Calculated properties

atomic Cl adsorbed on Si-terminated tetragonal WSi2(112) precovered with 2.4 O per nm² (1.24 nm² cell) was studied in r²SCAN+rVV10//rev-vdW-DF2 (remark: the same calculation in rev-vdW-DF2 missed its lab check on clean surfaces; the surface itself rearranges; the layer has a lower arrangement that the search missed), where its adsorption energy E_ads (negative = bound) equals -3.96 eV and its shift in adsorption energy vs. the clean surface (positive if weaker) equals -0.03 eV. A C atom (bonded to 3 H and Si; one of 3 alike) of intact adsorbed SiMe3(NMe2) on fluorinated (001) surface of monoclinic HfO2 with a bridging F coverage of 7.6 nm⁻² (coverage 0.95 per nm²) was studied in PBEsol ΔSCF on r²SCAN+rVV10 geometries (remark: its lab check passed, but had no case like this; one of several forms of this termination; the surface is metastable, as it has a lower form), where its C 1s core ionization energy (relative to the vacuum level of the surface with no adsorbate, calibrated using one experimental peak) equals 289.65 eV. Within r²SCAN+rVV10, (Nd, Al) co-substituted perovskite SrTiO3 (1 Nd on Sr sites and 1 Al on Ti sites per 8 formula units) (one quasi-random cell, stress-free, space group P1) (remark: not checked against measurements; 4f levels left out) is found to have a calculated band gap of 2.38 eV. the second transition state of Hf-O bond breaking during aqueous etching of HfO2 with HF (modeled by the Hf(OH)3-OHf(OH)3 cluster) (4 further explicit waters, etchant at 1 mol/L, a path on which the metal first binds the new group; at this point: 2 H transfers) was studied in ωB97M-V/SMD//B3LYP-D4, where its Wiberg bond index of the Hf–O bond to the leaving group equals 0.32, its IAO atomic charge at the Hf centre equals 1.76 e and its IAO-derived partial atomic charge on the O being displaced equals -0.76 e.